Y6PdZn5 (Immm, orthorhombic) | DFT-r2SCAN | calculated bandgap 0.00 eV